transition-state theory with Eckart tunneling on PBE0-D3(BJ)//ωB97X-D3(BJ) predicts that the gas-phase reaction MoCl5 + B(OH)(OSiH3)2 → Mo(OB(OSiH3)2)Cl4 + HCl (second reactant: a molecular model of boron's hydroxyl; surface modeled: silica) (remark: not checked against measurements) has a common logarithm of the high-pressure limiting rate coefficient in cm³ molecule⁻¹ s⁻¹ at 100 °C of -19.0, a common logarithm of the high-pressure limiting rate coefficient in cm³ molecule⁻¹ s⁻¹ at 200 °C of -18.4, a common logarithm of the high-pressure limiting rate coefficient in cm³ molecule⁻¹ s⁻¹ at 300 °C of -18.0 and a common logarithm of the high-pressure limiting rate coefficient in cm³ molecule⁻¹ s⁻¹ at 400 °C of -17.7.

LAK ΔSCF on r2SCAN geometries gives an O atom (neighbours In at 2.05 Å (which has 5 O), In at 2.12 Å (5 O), In at 2.13 Å (6 O)) in a-In–Ga–Zn–O with cation ratio In:Ga:Zn = 2:1:1 (pristine structure from quench run 6) (remark: not checked against measurements; a learned potential made the glass) an oxygen 1s core-level binding energy minus its mean value in the film without defects of -0.31 eV.

ωB97M-V//ωB97X-D3(BJ) predicts that the fragmentation pathway [AlCl2(NiPr2)]⁺ → AlCl(NiPr2) + [Cl]⁺ (gas phase) (remark: not checked against measurements) has a ΔE_diss(0 K) of 10.37 eV.

ωB97X-D3(BJ) predicts that gaseous PtCl2(CO)⁻ (doublet, anion of: carbonyldichloroplatinum) has a Hirshfeld charge of the platinum atom of 0.09 e, a Hirshfeld atomic charge of each Cl of -0.46 e, a Hirshfeld fragment charge of CO of -0.18 e, a spin population (Hirshfeld) of the platinum atom of 0.66, a least positive Hirshfeld spin population of any chlorine atom of 0.07 and a maximum Hirshfeld spin population on a single Cl atom of 0.21.

harmonic transition-state theory on RPBE//rev-vdW-DF2 predicts that the reaction Ru(acac)2* + H* → Ru(acac)* + Hacac* on Ru/Si-terminated CsCl-type RuSi(110) (Hacac: acetylacetone (enol), acac: acetylacetonate) (remark: the surface itself rearranges; the barrier may be too low, as DFT didn't follow the whole path; DFT didn't follow the whole path) has a lg(kf/s⁻¹) at 200 °C, site-normalised, unit coverages of 3.8, a lg(kf/s⁻¹) at 300 °C, site-normalised, unit coverages of 5.5, a lg(kf/s⁻¹) at 400 °C, site-normalised, unit coverages of 6.7 and a log10(k_rev/s⁻¹) at 300 °C, per site at unit coverages of 3.1.

r2SCAN with HSE06 band edges gives interstitial Cr in zinc-blende ZnSe (space group F-43m) (remark: a lower state may be missing; such peaks were too low in GaN) a peak photon energy emitted if electron capture by the +2 charge state is radiative of 1.24 eV.

r2SCAN-D4//ωB97X-D3(BJ) gives TeO(OH)⁺ formation from gas-phase TeO2(OH) (e⁻ + TeO2(OH) → TeO(OH)⁺ + O + 2e⁻) (remark: not checked against measurements) a thermodynamic threshold energy at 0 K of 11.45 eV.

rev-vdW-DF2//r2SCAN+rVV10 gives EtOH adsorbed on hydroxylated monoclinic ZrO2(-111), with 4.5 bridging OH per nm² (non-dissociative adsorption, θ = 0.75 nm⁻²) (remark: not checked against measurements; a bond of the surface opens) an E_ads (negative for stable adsorption) of -1.24 eV.

r2SCAN + spin-orbit coupling + Boltzmann transport with a constant mean free path gives PdPb2 (space group I4/mcm) (r2SCAN structure) (remark: not checked against measurements) a transverse orbital magnetoresistance ratio averaged over three axes for field times mean free path of 100 T nm of 2.4 %, a transverse orbital magnetoresistance ratio averaged over three axes for field times mean free path of 1000 T nm of 66 %, a longitudinal orbital MR ratio [ρ(B) − ρ(0)]/ρ(0) at Bℓ = 100 T nm, three-axis mean of 1.2 % and a longitudinal orbital MR ratio [ρ(B) − ρ(0)]/ρ(0) at Bℓ = 1000 T nm, three-axis mean of 22 %.

r2SCAN predicts that Ge on Zr's site in HfZrO4 (space group Cmmm) has a net atomic charge of Ge from Bader analysis, defect charge state 0 of 2.52 e and a net atomic charge of Ge from Bader analysis, defect charge state -2 of 1.43 e.

RPBE//rev-vdW-DF2 predicts that Al(CH3)2Cl adsorbed on Al-terminated Al3Ta(110) (remark: the same calculation in rev-vdW-DF2 missed its lab check) has an adsorption energy (negative values indicate binding) of -0.62 eV and an energy of formation from Al(s), CH4(g), HCl(g) and H2(g) of -0.37 eV.

r2SCAN+rVV10 gives RuCp2 adsorbed on bare C54-TiSi2(001) (non-dissociative adsorption, θ = 0.64 nm⁻²) (remark: partly dissociated, with a bond stretched by over 18%; the thin slab distorts; the surface is metastable, as it has a lower form) an E_def(surface) of 0.25 eV, a distortion energy of the adsorbate, E_dist,ads of 5.11 eV, a ΔE_int of the deformed adsorbate and slab of -7.60 eV and an Ec^nl contribution to E_ads of -0.71 eV.

HSE06 on r2SCAN geometries predicts that an added Ru atom in a-AlN (mean over the most stable site of each cell) (remark: not checked against measurements; a learned potential made the glass; charge or spin leaves the guest in some cells) has a (3+/4+) CTL above the VBM of 0.12 eV and a (2+/3+) CTL above the VBM of 0.49 eV.

HSE06 on r2SCAN+rVV10 geometries predicts that wz-AlN with a cation-site Gd concentration of 8.33% ((0001) film, biaxial strain ε = +3%, one Al44Gd4N48 quasirandom cell, lowest-lying unconstrained +P to −P path found, 48 f.u.) (remark: not checked against measurements) has a barrier height for polarization switching of 59.4 meV per formula unit.

HSE06-D3(BJ)//r2SCAN+rVV10 gives WCl5 adsorbed on a full inhibitor layer of bis(dimethylamino)dimethylsilane (bound by SiMe2(NMe2)2 + H* → SiC4H12N* + C2H7N; 1.8 per nm²) on amorphous Al2O3 with 7.2 OH per 100 Å² of surface (supercell area of 1.11 nm²) (remark: not checked against measurements; it binds more strongly between the inhibitors; one patch of a glass that a learned potential made; the slab has a lower form) a non-dissociative adsorption energy (negative if bound) of -1.09 eV.

ωB97X-D3(BJ) gives gaseous AuI2⁺ (triplet, cation of: gold diiodide) (remark: a ground state's spin is unsure) a Hirshfeld charge of the gold atom of 0.26 e, a Hirshfeld atomic charge of each I of 0.37 e, a spin population (Hirshfeld) of the gold atom of 0.18 and an integrated spin density on each I atom (Hirshfeld partitioning) of 0.91.